Computed values

Al4Ni3Ti (space group I4/mmm), (100) facet, 3.9 Å thick | HSEsol | magnetic moment 0.3 μB per atom
ReNa2I6 (space group P-31m) | r2SCAN (remark: not the ground state) | magnetic moment 0.3 μB per atom
AlCrF6 (space group R-3), (11-20) facet, 7.4 Å thick | r2SCAN+rVV10 | magnetic moment 0.4 μB per atom
NiAgBaF6 (space group C2) | r2SCAN | magnetic moment 0.1 μB per atom
TlHoS2 (space group R-3m) | PBEsol (remark: not the ground state) | magnetic moment 1.0 μB per atom
UNI (space group P4/nmm) | rVV10+SOC | magnetic moment 0.6 μB per atom
CuNiF6 (space group R-3), (11-20) facet, 4.9 Å thick | r2SCAN+rVV10 | magnetic moment 0.4 μB per atom
MnSr2O3F (space group P4/nmm), (100) facet, 5.7 Å thick | r2SCAN+rVV10 (remark: not the ground state) | magnetic moment 0.6 μB per atom
Ru3CoNi2 (space group Cm), (010) surface, 3.9 Å film | BEEF-vdW | magnetic moment 0.5 μB per atom
PaCl4 (space group I41/amd) | TASK | magnetic moment 0.2 μB per atom
CuNi4Pt5 (space group P4/mmm), (110) facet, 5.7 Å thick | LDA | magnetic moment 0.4 μB per atom
Sn2Cu2Pr (space group P4/nmm) | HSE06 | magnetic moment 0.4 μB per atom
MnFe3Co2Ni4 (space group Pmm2) | r2SCAN | magnetic moment 1.9 μB per atom
CrRb3H6 (space group Fm-3m), (110) facet, 6.2 Å thick | r2SCAN+rVV10 | magnetic moment 0.3 μB per atom
Mn2B (space group I4/mcm), (100) surface, 7.5 Å film | PBEsol (remark: doubtful) | magnetic moment 0.4 μB per atom
ScHfRuCo (space group P4mm), (110) surface, 4.5 Å film | r2SCAN | magnetic moment 0.3 μB per atom
Zr3Fe (space group Cmcm), (100) surface, 8.1 Å film | r2SCAN+rVV10 | magnetic moment 0.3 μB per atom
Co2Ir2Ru, (0001) surface slab, ≈10-Å-thick layer with the outermost Ir substituted by Cu, indices in the ordered crystal's lattice basis | PBEsol+SOC | magnetic moment 0.5 μB per atom
Co2NiGa3 (space group P4/mmm), (110) surface, 7.9 Å film | HISS | magnetic moment 0.6 μB per atom
Ni4CoFe (space group Pmm2) | HSE06 | magnetic moment 1.4 μB per atom
PuOI (space group P4/nmm), sheet, 2 layers | rev-vdW-DF2+SOC | magnetic moment 1.6 μB per atom
NiMn3 (space group I4/mmm), (100) facet, 3.5 Å thick | HSE06 | magnetic moment 3.4 μB per atom
ReMo4S9Te (space group Cm) | r2SCAN+D3(BJ) | magnetic moment 0.0 μB per atom
Co3V (space group P63/mmc), (0001) facet, 18.0 Å thick | r2SCAN (remark: doubtful) | magnetic moment 0.5 μB per atom
Ni5Fe4Mn (space group P4/m), (101) facet, 8.9 Å thick | PBEsol | magnetic moment 1.7 μB per atom
IrLi2Na2O4 (space group C2/m), (001) facet, 18.0 Å thick | mTASK | magnetic moment 0.1 μB per atom
FeCd4OSe4 (space group I-4) | PBEsol | magnetic moment 0.4 μB per atom
Rh2UGe2 (space group P4/nmm), (100) facet, 6.2 Å thick | rVV10 (remark: not the ground state; doubtful: the cell's symmetry or starting geometry may have kept it from a lower structure) | magnetic moment 0.5 μB per atom
Pd3Co4 (space group Immm) | r2SCAN | magnetic moment 1.2 μB per atom
CaCo2Sn2 (space group I4/mmm), (101) surface, 3.9 Å film | r2SCAN | magnetic moment 0.6 μB per atom
AlMnCrTi (space group F-43m), (110) facet, 4.2 Å thick | PBEsol | magnetic moment 1.2 μB per atom
MnCo3B2 (space group Fmm2), (110) surface, 5.4 Å film | HSE03 | magnetic moment 1.5 μB per atom